[DD-PBE0 on HSE06 geometries] wurtzite GaN in P63mc, vacancy of Ga next to interstitial H, charge -1, spin 1/2, about C1 symmetry, nucleus: N with 4 Ga at 1.95 to 1.96 Å, 2.98 Å from the atom with the most spin, the higher in isotropic coupling's size of 2 such: isotropic ¹⁴N hfcc = 4.40 MHz, nitrogen-14 anisotropic hyperfine parameter (A∥ − a)/2 = 2.33 MHz, e²Qq/h (¹⁴N) = 0.09 MHz, site spin magnetisation (Voronoi-cell integration) = 0.041 electrons
[HSE06] beta-silicon nitride, point defect V_N, charge 0, spin 1/2, on the N site with 3 Si at a mean 1.73 Å, about Cs symmetry, nucleus: N with 3 Si at 1.73 Å, 1.73 Å from the atom with the most spin: isotropic ¹⁴N hfcc = 29.1 MHz, nitrogen-14 anisotropic hyperfine parameter (A∥ − a)/2 = 3.57 MHz, e²Qq/h (¹⁴N) = -2.19 MHz, EFG asymmetry parameter η = 0.09, site spin magnetisation (Voronoi-cell integration) = 0.073 electrons, PAW-sphere s spin population of the atom = 0.010 electrons
[r2SCAN on HSE06 geometries] wurtzite AlN in P63mc, P on Al's site, charge -3, spin 1/2, about C1 symmetry, nucleus: N with 3 Al at 1.79 to 1.80 Å, 2.65 Å from the atom with the most spin (remark: this charge is never the stable one; in a test radical the isotropic part was over 25% off the all-electron value): isotropic ¹⁴N hfcc = 36.4 MHz, nitrogen-14 anisotropic hyperfine parameter (A∥ − a)/2 = 7.06 MHz